YbCl2 (space group Pbca) was studied in HSE06+D3, where its ΔH_f equals -2.67 eV per atom. As measured, it has a formation enthalpy of -772 kJ/mol (orthorhombic).